First-principles data

| Formula | Case | Method | Remark | Result |
|---|---|---|---|---|
| a free-standing (111) film of 5 cation layers cut from monoclinic (P21/c) HfO2 | 2×1 cell, bare | r²SCAN+rVV10 | not checked against measurements | mean cation–O bond length for 2-coordinate O at the surface 1.99 Å; Bader partial charge averaged over surface oxygen atoms bridging 2 cations -1.26 e; mean cation–O bond length for 3-coordinate O at the surface 2.14 Å; Bader partial charge averaged over surface oxygen atoms bridging 3 cations -1.33 e; mean cation–O bond length for 4-coordinate O at the surface 2.20 Å; Bader partial charge averaged over surface oxygen atoms bridging 4 cations -1.34 e |
| unsupported 10-cation-layer ZrO2 (112) slab cleaved from the tetragonal P42/nmc phase | orientation given in the axes of a 3.6 × 3.6 × 5.2 Å cell, both faces clean | r²SCAN+rVV10 | not checked against measurements | mean cation–O bond length for 2-coordinate O at the surface 2.04 Å; Bader partial charge averaged over surface oxygen atoms bridging 2 cations -1.26 e; mean cation–O bond length for 3-coordinate O at the surface 2.12 Å; Bader partial charge averaged over surface oxygen atoms bridging 3 cations -1.32 e |